PBE+D4 run on orthorhombic tridymite (SiO₂) (C222₁), (110) face, 4.4 Å slab finished: electron affinity = 2.54 eV; vs measured: SiO2 (amorphous): electron affinity = 0.9 eV (300 K, approximate)
LDA run on tetragonal NbNO (I4₁md), (110) face, 7.0 Å slab finished: electron affinity = 4.86 eV
PBE run on strontianite (SrCO₃), (001) face, 8.5 Å slab (remark: doubtful) finished: electron affinity = 0.98 eV
PBEsol run on cubic C (Ia3̄), (001) face, H-terminated 4.5 Å slab finished: electron affinity = 1.10 eV